DFT-PBEsol run on AcPtSn in P-62m finished: Allen–Dynes logarithmic average frequency = 9.0 meV, λ⟨ω²⟩ = 25 meV²
DFT-PBEsol run on Lu2ScIr3 in P-3m1 finished: Allen–Dynes logarithmic average frequency = 10.0 meV, λ⟨ω²⟩ = 16 meV²
DFT-PBEsol run on Hf3TiC3N in Pm-3m, No. 221 finished: Allen–Dynes logarithmic average frequency = 38.4 meV, clean-limit London penetration depth = 48 nm, ξ0 (clean limit) = 2336 nm, λ⟨ω²⟩ = 963 meV²
DFT-PBEsol run on Nb4Hg in I4/mmm finished: Allen–Dynes logarithmic average frequency = 11.3 meV, clean-limit London penetration depth = 57 nm, ξ0 (clean limit) = 30 nm, superconducting gap anisotropy on the Fermi surface = 52 %, λ⟨ω²⟩ = 256 meV², depairing current density Jd of the defect-free crystal = 102 MA/cm²